| Formula | Space group | Case | Method | Result |
|---|---|---|---|---|
| Re₄W₃Al₄NaO₂₇ | P2₁ | wavelength: 633, thickness: 10 | DFT-r2SCAN | a* (+ red, − green) 45; b* (yellowness/blueness) -22; chroma in the L*a*b* color space 51; flat-surface solar absorptance 45 %; light transmittance τv of a layer of thickness 10 nm under daylight illumination 98 %; energy width of the hyperbolic regime 0.28 eV |
| MnBiCa₂Se₄ | P4/mmm | wavelength: 633, thickness: 10 | r²SCAN+rVV10 | a* (+ red, − green) -12; b* (yellowness/blueness) -26; chroma in the L*a*b* color space 29; flat-surface solar absorptance 47 %; light transmittance τv of a layer of thickness 10 nm under daylight illumination 83 %; spectrally averaged (400–700 nm) volume-normalised absorption of a small nanosphere in water 9.9 μm² per μm³ |
| Hf₂MgLuN₄ | Imma | wavelength: 633, thickness: 10 | DFT-PBEsol | a* (+ red, − green) -6; b* (yellowness/blueness) -25; chroma in the L*a*b* color space 26; flat-surface solar absorptance 52 %; light transmittance τv of a layer of thickness 10 nm under daylight illumination 90 %; energy width of the hyperbolic regime 0.00 eV |
| Ga7Hf8N8S2Cl4 | P-3 | wavelength: 633, thickness: 10 | r²SCAN+rVV10 | a* (+ red, − green) -4; b* (yellowness/blueness) 12; chroma in the L*a*b* color space 12; flat-surface solar absorptance 35 %; light transmittance τv of a layer of thickness 10 nm under daylight illumination 77 %; energy width of the hyperbolic regime 2.67 eV |
| GaRb₆P₂ | Ibam | wavelength: 555, thickness: 200 | DFT-r2SCAN | a* (+ red, − green) 5; b* (yellowness/blueness) 6; chroma in the L*a*b* color space 7; flat-surface solar absorptance 73 %; light transmittance τv of a layer of thickness 200 nm under daylight illumination 5 %; energy width of the hyperbolic regime 0.22 eV |
| Mg4Pd5Sn4 | P-43m | wavelength: 633, thickness: 10 | DFT-PBEsol | a* (+ red, − green) 25; b* (yellowness/blueness) 28; chroma in the L*a*b* color space 38; flat-surface solar absorptance 27 %; light transmittance τv of a layer of thickness 10 nm under daylight illumination 71 %; energy width of the hyperbolic regime 0.00 eV |
| Be₁₂SiB₆ | Pmm2 | wavelength: 633, thickness: 10 | DFT-PBEsol | a* (+ red, − green) 24; b* (yellowness/blueness) -23; chroma in the L*a*b* color space 33; flat-surface solar absorptance 48 %; light transmittance τv of a layer of thickness 10 nm under daylight illumination 82 %; energy width of the hyperbolic regime 0.00 eV |
| Nb₈Ca₇O₂₄ | Pm | wavelength: 633, thickness: 10 | DFT-r2SCAN | a* (+ red, − green) 38; b* (yellowness/blueness) -10; chroma in the L*a*b* color space 39; flat-surface solar absorptance 56 %; light transmittance τv of a layer of thickness 10 nm under daylight illumination 95 %; energy width of the hyperbolic regime 0.00 eV |